AlH(CH3)2 + CH3SH → Al(CH3S)(CH3)2 + H2 (gas-phase protonolysis) by ωB97M-V//ωB97X-D3(BJ) => molar reaction enthalpy ΔrH at T = 298 K -97.9 kJ/mol, free enthalpy of reaction ΔrG at 100 °C and 1 bar -81.7 kJ/mol, free enthalpy of reaction ΔrG at 200 °C and 1 bar -77.2 kJ/mol, free enthalpy of reaction ΔrG at 300 °C and 1 bar -73.0 kJ/mol, free enthalpy of reaction ΔrG at 400 °C and 1 bar -68.8 kJ/mol
vapor-phase SiHCl insertion into a bond of Al(CH3)2Cl producing Al(SiHCl2)(CH3)2 by ωB97M-V//ωB97X-D3(BJ) => molar reaction enthalpy ΔrH at T = 298 K -103.2 kJ/mol, free enthalpy of reaction ΔrG at 100 °C and 1 bar -46.2 kJ/mol, free enthalpy of reaction ΔrG at 200 °C and 1 bar -30.0 kJ/mol, free enthalpy of reaction ΔrG at 300 °C and 1 bar -13.7 kJ/mol, free enthalpy of reaction ΔrG at 400 °C and 1 bar 2.5 kJ/mol
protolysis reaction PtCl2(CO)2(g) + CH3C(O)OH(g) → Pt(CH3C(O)O)Cl(CO)2(g) + HCl(g) by CCSD(T)//ωB97X-D3(BJ) (remark: the same calculation in ωB97M-V missed its lab check on transition metals' reaction enthalpies; a species has a lower, rearranged form) => molar reaction enthalpy ΔrH at T = 298 K 63.1 kJ/mol
gas-phase oxidative addition MoHCp(CO)2 + HCl → MoH2CpCl(CO)2 by CCSD(T)//ωB97X-D3(BJ) (remark: the same calculation in ωB97M-V missed its lab check on transition metals' reaction enthalpies) => molar reaction enthalpy ΔrH at T = 298 K -132.2 kJ/mol
the gas-phase reaction CH3CH2NH2 → C2H4 + NH3 by r2SCAN+rVV10//PBE0-D3(BJ) => enthalpy change for the reaction at 298 K 68.9 kJ/mol
gas-phase ligand exchange between Pt(CH2CHCH2)2 and GeH4 to form PtH(CH2CHCH2) and GeH3CH2CHCH2 by ωB97M-V//ωB97X-D3(BJ) (remark: not checked against measurements) => molar reaction enthalpy ΔrH at T = 298 K 118.3 kJ/mol, free enthalpy of reaction ΔrG at 100 °C and 1 bar 92.2 kJ/mol, free enthalpy of reaction ΔrG at 200 °C and 1 bar 85.4 kJ/mol, free enthalpy of reaction ΔrG at 300 °C and 1 bar 78.7 kJ/mol, free enthalpy of reaction ΔrG at 400 °C and 1 bar 71.9 kJ/mol
the gas-phase protolysis MoO2(acac)2 + CH3OH → MoO2(CH3O)(acac) + Hacac, Hacac: acetylacetone (enol), acac: acetylacetonate by r2SCAN-D4//ωB97X-D3(BJ) (remark: the same calculation in ωB97M-V missed its lab check on transition metals' reaction enthalpies) => molar reaction enthalpy ΔrH at T = 298 K 16.5 kJ/mol
the gas-phase oxidative addition Ir(C2H4)Cp + N2H4 → Ir(C2H4)(NH2)2Cp by PBE0-D3(BJ)//ωB97X-D3(BJ) (remark: the same calculation in ωB97M-V missed its lab check on transition metals' reaction enthalpies) => molar reaction enthalpy ΔrH at T = 298 K -155.1 kJ/mol
gas-phase ligand exchange between Ta(CH3)3Cl2 and Zn(C2H5)2 to form Ta(C2H5)(CH3)3Cl and Zn(C2H5)Cl by PBE0-D3(BJ)//ωB97X-D3(BJ) (remark: not checked against measurements) => molar reaction enthalpy ΔrH at T = 298 K 26.4 kJ/mol
gas-phase ligand exchange between Rh(CH2CHCH2)(CO)2 and SiCl(CH3)3 to form RhCl(CO)2 and Si(CH2CHCH2)(CH3)3 by PW6B95-D3(BJ)//ωB97X-D3(BJ) (remark: not checked against measurements) => molar reaction enthalpy ΔrH at T = 298 K 138.2 kJ/mol
the gas-phase protolysis WOF3I + HI → WOF2I2 + HF by PW6B95-D3(BJ)//ωB97X-D3(BJ) (remark: the same calculation in ωB97M-V missed its lab check on transition metals' reaction enthalpies) => molar reaction enthalpy ΔrH at T = 298 K 21.4 kJ/mol
gas-phase ligand exchange between GeH4 and Al(C2H5)3 to form GeH3CH2CH3 and AlH(C2H5)2 by r2SCAN-D4//ωB97X-D3(BJ) (remark: not checked against measurements) => molar reaction enthalpy ΔrH at T = 298 K 10.7 kJ/mol
Al(C2H5)2Cl + HCl → Al(C2H5)Cl2 + C2H6 (gas-phase protonolysis) by CCSD(T)//ωB97X-D3(BJ) => molar reaction enthalpy ΔrH at T = 298 K -166.8 kJ/mol
gas-phase protolysis Cu(P(CH3)3)(acac) + HCOOH → Cu(P(CH3)3)(HCOO) + Hacac, Hacac: acetylacetone (enol), acac: acetylacetonate by ωB97M-V//ωB97X-D3(BJ) (remark: this method missed its lab check on transition metals' reaction enthalpies) => molar reaction enthalpy ΔrH at T = 298 K 7.1 kJ/mol, free enthalpy of reaction ΔrG at 100 °C and 1 bar -1.0 kJ/mol, free enthalpy of reaction ΔrG at 200 °C and 1 bar -3.2 kJ/mol, free enthalpy of reaction ΔrG at 300 °C and 1 bar -5.4 kJ/mol, free enthalpy of reaction ΔrG at 400 °C and 1 bar -7.6 kJ/mol
gas-phase protolysis Ti(N(CH3)2)3Cp + N2H4 → Ti(N(CH3)2)2(NH2NH)Cp + HN(CH3)2 by ωB97M-V//ωB97X-D3(BJ) (remark: this method missed its lab check on transition metals' reaction enthalpies) => molar reaction enthalpy ΔrH at T = 298 K -9.2 kJ/mol, free enthalpy of reaction ΔrG at 100 °C and 1 bar -4.7 kJ/mol, free enthalpy of reaction ΔrG at 200 °C and 1 bar -4.3 kJ/mol, free enthalpy of reaction ΔrG at 300 °C and 1 bar -4.0 kJ/mol, free enthalpy of reaction ΔrG at 400 °C and 1 bar -3.9 kJ/mol
Ir(NH2)F5 + NH3 → Ir(NH2)2F4 + HF (gas-phase protonolysis) by PW6B95-D3(BJ)//ωB97X-D3(BJ) (remark: the same calculation in ωB97M-V missed its lab check on transition metals' reaction enthalpies; strong spin-orbit coupling is left out) => molar reaction enthalpy ΔrH at T = 298 K -76.4 kJ/mol
gas-phase oxidative-addition pathway from RuCl2(CO)2 + CH3OH to RuH(CH3O)Cl2(CO)2 by ωB97M-V//ωB97X-D3(BJ) (remark: this method missed its lab check on transition metals' reaction enthalpies) => molar reaction enthalpy ΔrH at T = 298 K 91.8 kJ/mol, free enthalpy of reaction ΔrG at 100 °C and 1 bar 154.0 kJ/mol, free enthalpy of reaction ΔrG at 200 °C and 1 bar 170.5 kJ/mol, free enthalpy of reaction ΔrG at 300 °C and 1 bar 186.8 kJ/mol, free enthalpy of reaction ΔrG at 400 °C and 1 bar 202.8 kJ/mol
the gas-phase reaction IrCl3 → IrCl2 + Cl by r2SCAN+rVV10//PBE0-D3(BJ) (remark: not checked against measurements; spin-orbit coupling is treated only roughly) => enthalpy change for the reaction at 298 K 267.4 kJ/mol
gas-phase ligand exchange NiH(tmeda)Cl + AlH3 → NiH2(tmeda) + AlH2Cl, tmeda: tetramethylethylenediamine by ωB97M-V//ωB97X-D3(BJ) (remark: not checked against measurements; a ground state's spin is unsure) => molar reaction enthalpy ΔrH at T = 298 K -15.1 kJ/mol, free enthalpy of reaction ΔrG at 100 °C and 1 bar -13.0 kJ/mol, free enthalpy of reaction ΔrG at 200 °C and 1 bar -12.7 kJ/mol, free enthalpy of reaction ΔrG at 300 °C and 1 bar -12.5 kJ/mol, free enthalpy of reaction ΔrG at 400 °C and 1 bar -12.2 kJ/mol
gas-phase ligand exchange between In(C2H5)F2 and Zn(C2H5)2 to form In(C2H5)2F and Zn(C2H5)F by PBE0-D3(BJ)//ωB97X-D3(BJ) (remark: not checked against measurements) => molar reaction enthalpy ΔrH at T = 298 K -34.0 kJ/mol
the gas-phase protolysis SiH2(CH3)2 + H2 → SiH3CH3 + CH4 by PBE0-D3(BJ)//ωB97X-D3(BJ) => molar reaction enthalpy ΔrH at T = 298 K -14.7 kJ/mol
gas-phase ligand exchange between WH2(O)F2 and AlH3 to form WH3(O)F and AlH2F by r2SCAN-D4//ωB97X-D3(BJ) (remark: not checked against measurements) => molar reaction enthalpy ΔrH at T = 298 K -86.7 kJ/mol
gas-phase oxidative addition Rh(C2H4)Cp + HF → RhH(C2H4)CpF by PBE0-D3(BJ)//ωB97X-D3(BJ) (remark: the same calculation in ωB97M-V missed its lab check on transition metals' reaction enthalpies) => molar reaction enthalpy ΔrH at T = 298 K -45.6 kJ/mol
gas-phase ligand exchange between HfCl4 and Ga(CH3)3 to form Hf(CH3)Cl3 and Ga(CH3)2Cl by CCSD(T)//ωB97X-D3(BJ) (remark: not checked against measurements) => molar reaction enthalpy ΔrH at T = 298 K 38.7 kJ/mol